Computed values

LDA (VWN) gives the (100) surface of Ti4N3 (I4/mmm) (10.4 Å film) (remark: doubtful: it includes the strain energy of another functional's geometry) a γ_surf of 1.9 J m-2.
HSE06 gives V₃C(0 1 0) (Pnma) (6.5 Å thick film) (remark: doubtful: it includes the strain energy of another functional's geometry) a γ_surf of 3.0 J m-2.
MACE-MPA-0 (machine-learned potential) gives HfGeSe(1 0 0) (P4/nmm) (14.7 Å thick film) a γ_surf of 1.2 J m-2.
HSE06 predicts that ZrCoGe(1 0 0) (Pnma) (13.0 Å thick film) (remark: doubtful: it includes the strain energy of another functional's geometry) has a γ_surf of 2.2 J m-2.
r2SCAN+D3(BJ)-ATM gives the (11-20) surface of Hf3ZrC2Sn2 (P3m1) (8.3 Å film) (remark: doubtful: it includes the strain energy of another functional's geometry) a γ_surf of 2.3 J m-2.
GGA-PBEsol predicts that ReTe₂(0 0 1) (Pa3̄) (13.1 Å thick film) has a γ_surf of 0.7 J m-2.
r²SCAN predicts that the (112̄0) surface plane of pilsenite (Bi₄Te₃) (6.7 Å thick film) (remark: doubtful: it includes the strain energy of another functional's geometry) has a γ_surf of 0.4 J m-2.
r2SCAN+SOC gives Mg₄La₂AuAg(1 1 0) (Amm2) (9.9 Å thick film) (remark: doubtful: it includes the strain energy of another functional's geometry) a γ_surf of 1.1 J m-2.
LDA predicts that K₂Pd₂CoS₄(1 1 0) (Fmmm) (7.9 Å thick film) (remark: doubtful: it includes the strain energy of another functional's geometry) has a γ_surf of 0.9 J m-2.
r²SCAN gives the (100) surface of YNi2B2C (I4/mmm) (5.3 Å film) a γ_surf of 2.4 J m-2.
r2SCAN+D3(BJ)-ATM gives the (100) surface of Ga3NPSb (Imm2) (5.5 Å film) a γ_surf of 0.8 J m-2.
HSE06 gives FeCoPdNi(1 1 0) (P4mm) (5.4 Å thick film) (remark: doubtful: it includes the strain energy of another functional's geometry) a γ_surf of 1.5 J m-2.